Simulation summary

Task: estimate the GLLB-SC result for Ge3 N8 Pb1 Si2 (Pm).
Answer: mean electron effective mass 0.35 electron masses

Q: What does MACE-MPA-0 (machine-learned potential) give for the potassium tantalum oxide KTaO3 (Pm-3m) (initial symmetry R3c) (remark: doubtful)?
A: The energy relative to the Pnma structure is -225.7 meV/atom.